First-principles data

alpha-quartz SiO2 (P3221), P on O's site, charge 0, spin 1/2, about C1 symmetry, nucleus: O with 2 Si at 1.61 Å, 3.13 Å from the atom with the most spin by DD-PBE0 on HSE06 geometries -> isotropic ¹⁷O hyperfine coupling a -4.80 MHz, axial ¹⁷O hyperfine coupling b (A∥ = a + 2b) -3.32 MHz, quadrupole coupling eQVzz/h of ¹⁷O -5.25 MHz, net spin on the atom (in its Voronoi cell) 0.021 electrons
monoclinic hafnium oxide, N_O defect, charge +2, spin 1/2, on the O site with 3 Hf at a mean 2.08 Å, about C1 symmetry, nucleus: O with 3 Hf at 2.05 to 2.11 Å, 2.71 Å from the atom with the most spin by r²SCAN on HSE06 geometries (remark: in a test radical the isotropic part was over 25% off the all-electron value) -> isotropic ¹⁷O hyperfine coupling a -10.5 MHz, axial ¹⁷O hyperfine coupling b (A∥ = a + 2b) -5.54 MHz
corundum (alumina), V_Al defect, charge +2, spin 3/2, about C1 symmetry, nucleus: O with 4 Al at 1.88 to 2.04 Å, 5.12 Å from the atom with the most spin by DD-PBE0 on HSE06 geometries (remark: a lower, rearranged state exists; the state is in doubt) -> isotropic ¹⁷O hyperfine coupling a -10.2 MHz, axial ¹⁷O hyperfine coupling b (A∥ = a + 2b) -9.36 MHz, net spin on the atom (in its Voronoi cell) 0.158 electrons